TaLaBa$_2$O$_6$ (C2/m, monoclinic), As-for-O substitution (4-fold site), 1 in 24; DFT (r2SCAN); total magnetic moment per cell: 1 μ_B; largest atomic spin magnetic moment: 0.415 μ_B
PbFrF$_3$ (R3c, rhombohedral); hybrid DFT (HSE06); lattice parameter along the a axis: 6.962 angstrom; c-axis length: 16.57 angstrom
Cu$_2$SrSe$_2$ (11$\bar{2}$0) surface (P$\bar{3}$m1, trigonal), 8.2 Å film; DFT (PBEsol); ionization energy: 3.74 eV
PtPd9Bi2 (P4/mmm), neutral Pd vacancy (site 3 of 4), 24-atom cell, from the pure elements; DFT (PBEsol); formation energy E$_f$: 0.72 eV
Hf6CoSe2 (P31m), Br substituting for Se, 1 in 6; DFT (PBEsol); mean density of states in a window of roughly ±0.4 eV centred on E$_F$: 0.634 states/eV per atom
WPtVMoSe$_8$ (P2, monoclinic); DFT (LDA) (remark: doubtful: it includes the strain energy of another functional's geometry); enthalpy of formation: -0.45 eV per atom
MgSn3Zn2O6 (Pmm2), neutral Sn interstitial, 24-atom cell; HSE06+D3; maximum host-atom displacement: 3.051 angstrom
TaSeTe (P3m1, trigonal), 2D form, 4 layers; TM; calculated band gap E$_g$: 0.00 eV